Computed values

1. tetragonal FeSiTb (space group P4/nmm): DFT (r2SCAN) volume 18.2 Å³ per atom